First-principles data

Zn4ScGd (P6/mmm) by r2SCAN meta-GGA → mean Bader charge (Gd) 1.48 e, mean Bader charge (Sc) 1.50 e, mean Bader charge (Zn) -0.75 e
Nb3Ta3Ti (P21/m) by r2SCAN meta-GGA → mean Bader charge (Ti) 0.99 e, mean Bader charge (Ta) -0.21 e, mean Bader charge (Nb) -0.12 e
NiCa2Te4O10Cl2 (P-1) by r²SCAN+U → mean Bader charge (Ca) 1.66 e, mean Bader charge (Ni) 1.29 e, mean Bader charge (Te) 2.36 e, mean Bader charge (Cl) -0.73 e, mean Bader charge (O) -1.26 e
AlZn6Y2 (C2/m) by r2SCAN meta-GGA → mean Bader charge (Y) 1.57 e, mean Bader charge (Zn) -0.61 e, mean Bader charge (Al) 0.52 e